MACE-MPA-0 (machine-learned potential) predicts that VWMoMn (P-43m) has a G_Hill of 97.57 GPa, a Young's modulus (Voigt–Reuss–Hill average) of 260.7 GPa, a Γ-point frequency of the computational cell's topmost phonon branch of 272.1 1/cm, a relative energy vs. F4̄3m ordering of 5.447 meV atom⁻¹, an isotropic Poisson ratio (VRH) of 0.336 and a vL (polycrystal) of 5.927 km/s.
r²SCAN+D3(BJ) gives C₄H₄Br₂HgN₂ (#15) a G_Hill of 5.20 GPa, a Young's modulus (Voigt–Reuss–Hill average) of 14.06 GPa, an isotropic Poisson ratio (VRH) of 0.350, a vL (polycrystal) of 2.387 km/s and a transverse elastic wave velocity in the polycrystal of 1.146 km/s.
MACE-MPA-0+D3(BJ) (machine-learned potential) predicts that InGaAl4Bi4P2 (Cm) has a G_Hill of 17.07 GPa, a Young's modulus (Voigt–Reuss–Hill average) of 46.61 GPa, an isotropic Poisson ratio (VRH) of 0.365, a vL (polycrystal) of 3.720 km/s, a transverse elastic wave velocity in the polycrystal of 1.715 km/s and a Debye temperature derived from elastic moduli of 188.6 K.
PET-OMat-S (machine-learned potential) predicts that LaCuSTe (R-3m) has a G_Hill of 12.51 GPa, a Young's modulus (Voigt–Reuss–Hill average) of 34.96 GPa, an elastic modulus C11 of 86.24 GPa, an elastic modulus C12 of 51.32 GPa, an elastic modulus C13 of 38.84 GPa and an elastic modulus C33 of 81.20 GPa.
PET-OMat-S (machine-learned potential) predicts that Au2SnSb (P-6m2) has a G_Hill of 19.75 GPa, a Young's modulus (Voigt–Reuss–Hill average) of 54.48 GPa, an elastic modulus C11 of 100.8 GPa, an elastic modulus C12 of 64.05 GPa, an elastic modulus C13 of 55.84 GPa and an elastic modulus C33 of 126.7 GPa.
rev-vdW-DF2 predicts that Sc₂CF₂ (#166) has a G_Hill of 37.36 GPa, a Young's modulus (Voigt–Reuss–Hill average) of 92.27 GPa, an elastic modulus C11 of 248.9 GPa, an elastic modulus C12 of 57.14 GPa and an elastic modulus C13 of 13.49 GPa.
r²SCAN+rVV10 predicts that MoHfSe₃Te (#156) has a G_Hill of 27.43 GPa, a Young's modulus (Voigt–Reuss–Hill average) of 65.86 GPa, an elastic modulus C11 of 121.7 GPa, an elastic modulus C12 of 18.47 GPa, an elastic modulus C13 of 13.16 GPa and an elastic modulus C33 of 40.77 GPa.
SG4 predicts that BeHg3S2Te2 (R3m) has a G_Hill of 15.04 GPa, a Young's modulus (Voigt–Reuss–Hill average) of 41.16 GPa, an elastic modulus C11 of 73.39 GPa, an elastic modulus C12 of 37.36 GPa, an elastic modulus C13 of 38.07 GPa and an elastic modulus C33 of 100.7 GPa.
PET-OMat-S (machine-learned potential) gives WSnS₄ (#115) a G_Hill of 29.77 GPa, a Young's modulus (Voigt–Reuss–Hill average) of 75.67 GPa, an elastic modulus C11 of 103.0 GPa, an elastic modulus C12 of 26.25 GPa, an elastic modulus C13 of 37.98 GPa and an elastic modulus C33 of 84.70 GPa.
PET-OMat-S (machine-learned potential) predicts that CoGaInScO₆ (#146) has a G_Hill of 83.21 GPa, a Young's modulus (Voigt–Reuss–Hill average) of 215.6 GPa, an elastic modulus C11 of 299.4 GPa, an elastic modulus C12 of 142.0 GPa, an elastic modulus C13 of 111.2 GPa and an elastic modulus C33 of 261.6 GPa.
MACE-MPA-0 (machine-learned potential) predicts that GaNi₆Fe₅ (#12) has a G_Hill of 81.50 GPa, a Young's modulus (Voigt–Reuss–Hill average) of 211.8 GPa, an isotropic Poisson ratio (VRH) of 0.299, a vL (polycrystal) of 5.823 km/s, a transverse elastic wave velocity in the polycrystal of 3.115 km/s and a Debye temperature derived from elastic moduli of 458.2 K.
SevenNet-0 (machine-learned potential) predicts that SrRb₂F₂I₂ (#139) has a G_Hill of 10.83 GPa, a Young's modulus (Voigt–Reuss–Hill average) of 27.33 GPa, an elastic modulus C11 of 52.18 GPa, an elastic modulus C12 of 18.07 GPa, an elastic modulus C13 of 7.07 GPa and an elastic modulus C33 of 22.36 GPa.
SevenNet-l3i5 (machine-learned potential) gives AlAgMg₂ (#194) a G_Hill of 12.98 GPa, a Young's modulus (Voigt–Reuss–Hill average) of 35.91 GPa, an elastic modulus C11 of 80.62 GPa, an elastic modulus C12 of 58.67 GPa, an elastic modulus C13 of 27.67 GPa and an elastic modulus C33 of 77.82 GPa.
GGA-PBEsol predicts that BiMgNaI₆ (#149) has a G_Hill of 6.20 GPa, a Young's modulus (Voigt–Reuss–Hill average) of 16.35 GPa, an elastic modulus C11 of 28.61 GPa, an elastic modulus C12 of 13.96 GPa and an elastic modulus C13 of 9.14 GPa.
GGA-PBEsol gives Rb4ZrTiBi4 (I222) a G_Hill of 5.31 GPa, a Young's modulus (Voigt–Reuss–Hill average) of 14.31 GPa, an isotropic Poisson ratio (VRH) of 0.347, a vL (polycrystal) of 2.108 km/s and a transverse elastic wave velocity in the polycrystal of 1.019 km/s.
MACE-MPA-0 (machine-learned potential) predicts that RuMo₅Ge₂ (#115) has a G_Hill of 77.03 GPa, a Young's modulus (Voigt–Reuss–Hill average) of 211.6 GPa, an elastic modulus C11 of 386.9 GPa, an elastic modulus C12 of 215.4 GPa, an elastic modulus C13 of 217.6 GPa and an elastic modulus C33 of 430.4 GPa.
PET-OMat-S (machine-learned potential) gives FeCrSi₂ (#225) a G_Hill of 50.72 GPa, a Young's modulus (Voigt–Reuss–Hill average) of 139.5 GPa, an elastic modulus C11 of 247.5 GPa, an elastic modulus C12 of 154.7 GPa, an elastic modulus C44 of 53.82 GPa and an isotropic Poisson ratio (VRH) of 0.375.
r²SCAN predicts that CrVO4-type gallium phosphate (at the lattice parameters of AlPO₄) has a G_Hill of 101.2 GPa, a Young's modulus (Voigt–Reuss–Hill average) of 254.0 GPa, an isotropic Poisson ratio (VRH) of 0.255, a vL (polycrystal) of 8.055 km/s and a transverse elastic wave velocity in the polycrystal of 4.620 km/s.
PET-OMat-S (machine-learned potential) gives Co₃Ir₃Mo₂ (#187) a G_Hill of 144.9 GPa, a Young's modulus (Voigt–Reuss–Hill average) of 369.2 GPa, an elastic modulus C11 of 485.8 GPa, an elastic modulus C12 of 177.4 GPa, an elastic modulus C13 of 157.3 GPa and an elastic modulus C33 of 491.2 GPa.
PET-OMat-S (machine-learned potential) gives MnCo (#164) a G_Hill of 82.27 GPa, a Young's modulus (Voigt–Reuss–Hill average) of 193.9 GPa, an elastic modulus C11 of 231.0 GPa, an elastic modulus C12 of 54.35 GPa, an elastic modulus C13 of 29.05 GPa and an elastic modulus C33 of 219.8 GPa.
GGA-PBEsol predicts that sodium zinc fluoride (NaZnF₃) (#161) has a G_Hill of 29.62 GPa, a Young's modulus (Voigt–Reuss–Hill average) of 78.97 GPa, an elastic modulus C11 of 127.7 GPa, an elastic modulus C12 of 67.97 GPa and an elastic modulus C13 of 59.11 GPa.
PET-MAD-S 1.6 (machine-learned potential) predicts that MgCu₂Au (#119) has a G_Hill of 36.99 GPa, a Young's modulus (Voigt–Reuss–Hill average) of 99.35 GPa, an elastic modulus C11 of 122.3 GPa, an elastic modulus C12 of 99.60 GPa, an elastic modulus C13 of 91.04 GPa and an elastic modulus C33 of 142.6 GPa.
GGA-PBEsol gives Cd₂PCl (#160) a G_Hill of 9.21 GPa, a Young's modulus (Voigt–Reuss–Hill average) of 25.27 GPa, an elastic modulus C11 of 70.23 GPa, an elastic modulus C12 of 48.27 GPa, an elastic modulus C13 of 15.19 GPa and an elastic modulus C33 of 35.23 GPa.
optB88-vdW gives PbSrTe₂ (#123) a G_Hill of 21.93 GPa, a Young's modulus (Voigt–Reuss–Hill average) of 55.48 GPa, an elastic modulus C11 of 67.16 GPa, an elastic modulus C12 of 38.09 GPa and an elastic modulus C13 of 10.46 GPa.